* LaPdGe2Si (I4mm), +2% biaxial strain in the (100) plane: MACE-MPA-0 (machine-learned potential) energy difference ΔE with respect to the unstrained lattice 6.758 meV per atom, mean in-plane stress (negative in compression) 2.608 GPa